At the DD-RSH-CAM with spin-orbit coupling level, ZnGeO3 ilmenite shows an offset of the lowest direct gap above the band gap calculated with DD-RSH-CAM of 0.20 eV.
At the DD-RSH-CAM with spin-orbit coupling level, SrCa2N2 (space group No. 164) shows an offset of the lowest direct gap above the band gap calculated with DD-RSH-CAM of 0.33 eV.
According to DD-RSH-CAM with spin-orbit coupling, Rb2SeCl6 (space group No. 225) has an offset of the lowest direct gap above the band gap calculated with DD-RSH-CAM of 0.29 eV.
At the DD-RSH-CAM with spin-orbit coupling level, CsAgCdS2 (space group No. 67) shows an offset of the lowest direct gap above the band gap calculated with DD-RSH-CAM of 0.26 eV.